Simulation summary

PBEsol gives germanium on the aluminum site (Ge_Al) (next to 5 Al and 6 Cu) in triclinic AlCu (P-1) (1 in 15) an energy of substitution of 0.71 eV.

r2SCAN gives a neutral copper vacancy (V_Cu) (3-fold site) in covellite CuS (36-atom cell) an average DOS within approximately ±0.4 eV of the Fermi level of 0.382 states/eV per atom.

optB88-vdW gives the (0001) surface of FeCo2 (P-3m1) (6.2 Å film) a work function Φ of 5.14 eV.

PET-OMAD-S (machine-learned potential) gives monoclinic ordered AlAs0.2Sb0.3P0.5 (Pm) a compression modulus of 68 GPa.